zincblende BePo in F4̄3m, No. 216
functional: AFQMC on the volume (with the RPA's size correction)
volume from auxiliary-field quantum Monte Carlo: 24.50 A^3/atom
ΔV/V (AFQMC − DFT): -3.1 %
AFQMC bulk modulus: 60 GPa